According to hybrid DFT (HSE06), a Nb–In defect pair ($\mathrm{Nb_{Hf}}$–$\mathrm{In_{Hf}}$) in baddeleyite-type hafnium(IV) oxide (charge -1, spin 1/2, about C1 symmetry, nucleus: Nb with 7 O at 1.94 to 2.27 Å, part of the defect and with the most spin) has a net spin on the atom (in its Voronoi cell) of 0.773 electrons, a net s spin on the atom (in its PAW sphere) of 0.006 electrons, a net p spin on the atom (in its PAW sphere) of 0.007 electrons and a net d spin on the atom (in its PAW sphere) of 0.755 electrons.
According to PBEsol on HSE06 geometries, Ta on Si's site in 4H-SiC in P63mc (4H polytype, charge -1, spin 1, on the quasi-cubic site of Si, about C3v symmetry, nucleus: Ta with 5 C at 2.07 to 2.77 Å, part of the defect and with the most spin) has a net spin on the atom (in its Voronoi cell) of 0.827 electrons.